DFT results

r2SCAN+SOC predicts that Ti2ZnZr2 [Cmmm, No. 65] has a density of states within about 0.2 eV of the Fermi level of 1.150 states/eV per atom.